{"compound": "RbMgRuCl6", "space_group": "P312", "method": "HSE06", "calculated energy gap [eV]": 2.18}